Simulation summary

Compound & Space group & Functional & Remark & net magnetization [μB per atom] \\
\hline
Cs2SnO2F2 & I4/mmm & r2SCAN meta-GGA & - & 0.00 \\
Cu3SCl & Pm-3m & r2SCAN meta-GGA & - & 0.00 \\
Ta2FeCo3Al2 & P-4m2 & r2SCAN meta-GGA & the magnetic order is undecided & 0.38 \\
YAlH6 & R-3m & r2SCAN+rVV10 & - & 0.00 \\
Ca(OH)2·5H2O & P1 & r2SCAN meta-GGA & - & 0.00 \\
Li4BeFeN4 & I222 & r2SCAN meta-GGA & - & 0.00 \\
Fe3Ge4As3 & R-3m & r2SCAN meta-GGA & - & 0.00 \\
CoMnVO4 & Cm & r2SCAN+U & - & 0.86 \\
NaCrCl3 & C2221 & r2SCAN+U & - & 0.00 \\
TbS2 & P4/nmm & r2SCAN+rVV10 & 4f moments left out & 0.00 \\
Na6(SO4)2S & Fm-3m & r2SCAN+rVV10 & - & 0.00 \\
Sc3CNHCl & P2/m & r2SCAN+rVV10 & - & 0.00 \\
CuTiF6 & P4/mmm & HSE06 hybrid DFT & - & 0.00 \\
CaYTi2O6 & Imm2 & r2SCAN meta-GGA & - & 0.10 \\
KZn2InF6 & P4/mmm & r2SCAN meta-GGA & - & 0.00 \\
Cs4CdNi3F12 & R-3m & DFT (PBE) & - & 0.00 \\
BaCu3S3 & Pm-3n & r2SCAN meta-GGA & - & 0.00 \\
NiO2 & Pnnm & r2SCAN+U & - & 0.00 \\
AcRhPo & F-43m & r2SCAN+rVV10 & - & 0.00 \\
KLi2Bi & Fm-3m & DFT (PBE) & - & 0.00 \\
K2Li4Mn3S6 & Cmm2 & r2SCAN meta-GGA & - & 0.33 \\
Y2Ni9Be8 & R-3m & r2SCAN meta-GGA & - & 0.00 \\
BaPd & Cmcm & r2SCAN+rVV10 & - & 0.00 \\
Rh4Pt2Al7 & R-3m & r2SCAN meta-GGA & - & 0.00 \\